Calculations on a single iridium atom supported on bare m-WO3(001) (no chemical reaction with the support) with r2SCAN+rVV10 (remark: this method missed its lab check; an atom lies within the surface) yield a binding energy against the free atom (positive if bound) of 3.82 eV. Calculations on a single Au adatom on TiN(111), with a full layer of F in the places of the next N (unreacted with the surface) with r2SCAN+rVV10 (remark: this method missed its lab check; the intact adatom is only metastable; an idealized termination) yield a binding energy against the free atom (positive if bound) of 0.52 eV. Calculations on a single Co adatom on bare CoSi2(111), ending in a Si-Co-Si trilayer (no chemical reaction with the support) with RPBE (remark: the same calculation in r2SCAN+rVV10 missed its lab check) yield a binding energy against the free atom (positive if bound) of 4.87 eV. With GGA-PBEsol, we obtain for a single Fe adatom on monolayer WS2 (no chemical reaction with the support) (remark: the same calculation in r2SCAN+rVV10 missed its lab check) a binding energy against the free atom (positive if bound) of 2.57 eV. Calculations on a single Al adatom on monolayer MoSe2 (no chemical reaction with the support) with r2SCAN+rVV10 (remark: this method missed its lab check) yield a binding energy against the free atom (positive if bound) of 1.39 eV. Calculations on a single Au atom adsorbed on clean NiAl(110) (no chemical reaction with the support) with r2SCAN+rVV10 (remark: this method missed its lab check) yield a binding energy against the free atom (positive if bound) of 3.65 eV. With GGA-PBEsol, we obtain for a single Re atom adsorbed on clean InP(110) (any adsorbate–surface reaction included) (remark: the same calculation in r2SCAN+rVV10 missed its lab check; it reacts with the surface, and a lower structure may well be missing) a binding energy against the free atom (positive if bound) of 5.62 eV. Calculations on a single Mg adatom on monolayer h-BN (no chemical reaction with the support) with rev-vdW-DF2 (remark: the same calculation in r2SCAN+rVV10 missed its lab check) yield a binding energy against the free atom (positive if bound) of 0.15 eV. With r2SCAN+rVV10, we obtain for a Mg adatom on Co(0001) (no chemical reaction with the support) (remark: this method missed its lab check) a binding energy against the free atom (positive if bound) of 2.34 eV. With GGA-PBEsol, we obtain for a lone Co atom adsorbed on Cl-covered Si(100)-2×1 (two Cl per dimer, one on each Si atom) (any adsorbate–surface reaction included) (remark: the same calculation in r2SCAN+rVV10 missed its lab check; an atom lies within the surface; it reacts with the surface, and a lower structure may well be missing) a binding energy against the free atom (positive if bound) of 5.07 eV. Calculations on a Ti adatom on Pt(111) (no chemical reaction with the support) with GGA-PBEsol (remark: the same calculation in r2SCAN+rVV10 missed its lab check) yield a binding energy against the free atom (positive if bound) of 7.36 eV. Calculations on one Nb atom adsorbed on θ-TaN(0001) with NH occupying every site of the next N layer (no chemical reaction with the support) with r2SCAN+rVV10 (remark: this method missed its lab check; rests on an intact structure that is metastable against reacting with the surface; the program warned about an electronic state; the slab's magnetism may be an artefact; an idealized termination) yield a binding energy against the free atom (positive if bound) of 5.12 eV. Calculations on a single bismuth adatom on the clean (100) surface of germanium with a p(2×2) buckled-dimer reconstruction (no chemical reaction with the support) with HSE06+D3(BJ)//r2SCAN+rVV10 (remark: the same calculation in r2SCAN+rVV10 missed its lab check; may include a change of the surface itself) yield a binding energy against the free atom (positive if bound) of 2.49 eV. With r2SCAN+rVV10, we obtain for a single Mg adatom on Ru(0001), with a quarter layer of O in hcp hollows (2×2) (no chemical reaction with the support) (remark: this method missed its lab check; the slab's magnetism may be an artefact) a binding energy against the free atom (positive if bound) of 2.51 eV. Calculations on a single Co adatom on bare bixbyite In2O3(111) (any adsorbate–surface reaction included) with GGA-PBEsol (remark: the same calculation in r2SCAN+rVV10 missed its lab check; it reacts with the surface, and a lower structure may well be missing) yield a binding energy against the free atom (positive if bound) of 4.22 eV. With GGA-PBEsol, we obtain for a single Au atom adsorbed on monolayer 1T-SnS2 (no chemical reaction with the support) (remark: the same calculation in r2SCAN+rVV10 missed its lab check; rests on an intact structure that is metastable against reacting with the surface) a binding energy against the free atom (positive if bound) of 1.88 eV. With rev-vdW-DF2, we obtain for a single Ni atom adsorbed on monolayer 1T-PtSe2 (no chemical reaction with the support) (remark: the same calculation in r2SCAN+rVV10 missed its lab check; the program warned about an electronic state) a binding energy against the free atom (positive if bound) of 2.95 eV. Calculations on a single Au adatom on β-Si3N4(10-10) with 4.5 NH2 and 4.5 NH per nm² (no chemical reaction with the support) with rev-vdW-DF2 (remark: the same calculation in r2SCAN+rVV10 missed its lab check; may include a change of the surface itself) yield a binding energy against the free atom (positive if bound) of 1.16 eV. Calculations on a single Co adatom on α-cristobalite SiO2(101) with 4.9 Si-H per nm² (no chemical reaction with the support) with rev-vdW-DF2 (remark: the same calculation in r2SCAN+rVV10 missed its lab check; rests on an intact structure that is metastable against reacting with the surface) yield a binding energy against the free atom (positive if bound) of 0.20 eV. Calculations on a single Sb adatom on Ir(111) (unreacted with the surface) with GGA-PBEsol (remark: the same calculation in r2SCAN+rVV10 missed its lab check) yield a binding energy against the free atom (positive if bound) of 4.97 eV. Calculations on a single Sb atom adsorbed on clean TaC(100) (no chemical reaction with the support) with r2SCAN+rVV10 (remark: this method missed its lab check) yield a binding energy against the free atom (positive if bound) of 3.37 eV. With HSE06+D3(BJ)//r2SCAN+rVV10, we obtain for a single Sn atom adsorbed on monolayer 1T-HfS2 (no chemical reaction with the support) (remark: the same calculation in r2SCAN+rVV10 missed its lab check; the program warned about an electronic state) a binding energy against the free atom (positive if bound) of 1.93 eV. With r2SCAN+rVV10, we obtain for a single Nb adatom on bare RuO2(110) (including any reaction with the surface) (remark: this method missed its lab check; it reacts with the surface, and a lower structure may well be missing; the slab's magnetism may be an artefact) a binding energy against the free atom (positive if bound) of 10.08 eV.